Simulation summary

a shorted capacitor of polar (Pca21) Hf0.5Zr0.5O2 (111) between Ir(111) electrodes, 6 cation planes thick, ordered alloy, fcc Ir strained to fit the film, abrupt single-domain model, polarization counted from cubic fluorite, with 1/2 O added for each outermost cation at its top interface, polarized away from the top interface, at the interface that the polarization points toward by r²SCAN+rVV10 (remark: not checked against measurements) => areal number density of film Hf to electrode Ir contacts 13.3 per nm², closest Hf(film)···Ir(electrode) contact 2.95 Å, mean contact distance d(Hf_film–Ir_electrode) 3.30 Å